DFT results

Formula & Space group & Theory & Remark & Total magnetic moment per atom [Bohr magnetons per atom] \\
\hline
monoclinic SnHfSr2N4 & P2/m & HSE06 & - & 0.00 \\
YAuIn & P-62m & PBE & - & 0.00 \\
orthorhombic CrMnBeO4 & Pnma & r²SCAN & - & 0.00 \\
tetragonal Bi2LaLi & P4/nmm & r²SCAN+rVV10 & - & 0.00 \\
tetragonal SnRh3CoFe & I4/mmm & r²SCAN & - & 1.24 \\
O3-CrLiO2 & - & r²SCANh & - & 0.00 \\
orthorhombic NiBaN & Pnma & r²SCAN+rVV10 & - & 0.00 \\
trigonal Re2ZnO8 & P-3m1 & optB86b-vdW & - & 0.00 \\
tetragonal Pt2CeSi2 & P4/nmm & PBEsol & - & 0.00 \\
Lu2CI2 & Ibam & r²SCAN+rVV10 & - & 0.00 \\
monoclinic Co2Be3O5 & Cc & r²SCAN+U & - & 0.00 \\
KSeF5 & I4mm & PBE0 & - & 0.00 \\
Ba4Ta2O9 & P-3m1 & PBEsol & - & 0.00 \\
NbSb & Cmcm & r²SCAN & - & 0.00 \\
orthorhombic Co3Mn2VAs3 & Pmmn & r²SCAN & - & 0.00 \\
orthorhombic RhMn3 & Immm & r²SCAN & - & 0.00 \\
cubic ScLuF6 & Fm-3m & HSE06 & - & 0.00 \\
orthorhombic AgKCsSb & Ama2 & r²SCAN+rVV10 & - & 0.00 \\
orthorhombic TiNaF4 & Fdd2 & r²SCAN+U & - & 0.17 \\
trigonal BiLi3N2 & P-3m1 & r²SCAN & - & 0.00 \\
TiVMo2 & F-43m & PBE & - & 0.00 \\
tetragonal PdMnThGe2 & I-4m2 & r²SCAN & - & 0.82 \\
LiZn2BO4 & I-42m & r²SCAN & - & 0.00 \\
CaCuN & P4/mmm & r²SCAN+rVV10 & - & 0.00 \\
orthorhombic LiRbCl2 & Cmcm & PBE & - & 0.00 \\
VO(BO3) & P3m1 & PBE & - & 0.00 \\
tetragonal CeSF & P4/nmm & PBE & - & 0.33 \\
cubic AlLiRb2F6 & Fm-3m & PBE0 & - & 0.00 \\
trigonal Al4LaCsSi4 & P-3m1 & r²SCAN & - & 0.00 \\
orthorhombic SnNd2S5 & Pbam & r²SCAN & 4f moments left out & 0.00 \\
tetragonal RbMoO5PCl & P4/nmm & r²SCAN & - & 0.11 \\
Ce2NTe & R-3m & r²SCAN & - & 0.00 \\